- Mg at the Σ3 (112)[11̄0] coherent twin boundary in bcc Mo, replacing Mo, 1.37 solute atoms per nm²: LAK + Landauer transport (remark: the same calculation in r2SCAN missed its lab check on pure metals' clean boundaries; the solute hardly binds there; the solute's site lies off the boundary plane; may not be converged) impurity-induced excess boundary resistance (resistance × area) 0.108 fΩ m², RA 0.784 fΩ m², average reflection probability R 47.5 %, ballistic Landauer conductance per unit area 0.6055 ×10¹⁵ S/m²
- high-Σ asymmetric grain boundary in fcc Cu (Σ75, 52.2°, planes (3 4̄ 0)/(2 1̄1 10)) with interstitial C, MLFF-screened site, rank 64 out of 70 counting from the most stable, areal solute concentration 1.04 atoms/nm²: PBEsol + Landauer transport (remark: the same calculation in r2SCAN missed its lab check on pure metals' clean boundaries; may depend on the cell's size; may not be converged) impurity-induced excess boundary resistance (resistance × area) 0.064 fΩ m², RA 0.259 fΩ m², average reflection probability R 23.3 %, ballistic Landauer conductance per unit area 0.8971 ×10¹⁵ S/m²